Calculated properties

tetragonal Li5AgIn4Al2Te12 (I-4, No. 82); r²SCAN; net magnetic moment μ: 0.00 μ_B/atom
monoclinic LiTbMgWN4 (Pc, No. 7); r²SCAN (remark: 4f moments left out); net magnetic moment μ: 0.00 μ_B/atom
trigonal W7Te12S14 (P3, No. 143); r²SCAN+rVV10; net magnetic moment μ: 0.00 μ_B/atom
rhombohedral YZnO2F (R3m, No. 160); r²SCAN; net magnetic moment μ: 0.00 μ_B/atom